Computed values

Within r²SCAN+rVV10, Fm-3m RbBr(110) on F-43m GaAs(110) is found to have a W$_{sep}$ of 0.284 J/m², a shortest interatomic distance across the interface of 2.56 Å and an interface dipole potential step ΔV of -2.14 eV.